DFT results

Task: estimate the PBEsol result for intermetallic RbAg$_4$In$_6$ (P$\bar{6}$m2) (at p = 2 GPa).
Answer: D(E) averaged from about 0.4 eV below to about 0.4 eV above E$_F$ 0.311 states/eV per atom

Q: What does PBEsol give for Na2SnWO6 (R-3)?
A: The static dielectric constant κ is 33.2.